Task: estimate the r²SCAN result for Na2CaBiH in P4/mmm.
Answer: 6s orbital population per Bi atom (occupied states) 1.8, Bi 6s-band center vs. VBM (occupied states) -10.02 eV, 6p orbital population per Bi atom (occupied states) 4.9, Bi 6p-band center vs. VBM (occupied states) -1.46 eV, 1s orbital population per H atom (occupied states) 1.6 and H 1s-band center vs. VBM (occupied states) -4.21 eV

Task: estimate the r2SCAN+rVV10 result for LaInS2 in P63/mmc.
Answer: me* (∥ ab) 0.78 m₀ and me*[001] 0.83 m₀